Computed values

Q: What does r²SCAN+rVV10//rev-vdW-DF2 give for the reaction AlH3(N(CH3)3)* → AlH2(N(CH3)3)* + H* on Al-terminated Al3Ta(110) precovered with 7.2 Br per nm² (simulation cell of 1.4 nm² in the surface plane) (remark: the same calculation in rev-vdW-DF2 missed its lab check on clean surfaces' barriers; the surface itself rearranges; the layer has a lower arrangement that the search missed; may include a further rebuilding of the surface)?
A: The activation barrier from the adsorbed reactant is 0.63 eV.

Task: estimate the TASK result for interstitial H near the Si3N4/GaN(1-100) interface (3.4 Å from interface 2 in a-Si3N4, bonded to 1 N for q = +1 and to 1 Si for q = -1) (remark: one site in one model; one charge is only metastable; the H stays a proton, with its electrons on the stack's own atoms; not converged with the cell's size; the same calculation in HSE06 missed its lab check).
Answer: transition level above valence band of GaN (+1/0) 4.34 eV

Q: What does r²SCAN+rVV10 give for Hf0.5Zr0.5O2:Er (Pca2₁, 6.25% cation-site substitution, 1.56% of O sites vacant for charge balance) (polar-phase (001) in-plane lattice, ε_∥ = -2%, this phase in its lowest-energy epitaxial orientation, single quasirandom Hf15Zr15Er2O63 supercell)?
A: The volume per cation site is 33.73 Å³ and the mean in-plane stress (positive if tensile) is -1.1 GPa.

Task: estimate the PBEsol on HSE06 geometries result for the (Mg(Si)–Ti(Si)) defect complex in 4H-silicon carbide [No. 186] (4H polytype, charge -1, spin 1/2, on the quasi-cubic site of Si and the quasi-cubic site of Si, about C1 symmetry, nucleus: Mg with 4 C at 2.07 to 2.18 Å, part of the defect, 2.18 Å from the atom with the most spin).
Answer: quadrupole coupling eQVzz/h of ²⁵Mg 11.5 MHz and net spin on the atom (in its Voronoi cell) 0.044 electrons